DFT results

[PBE] TaPBr, sheet (remark: without LO-TO splitting): maximum zone-center phonon frequency (no LO-TO splitting) = 361 cm^-1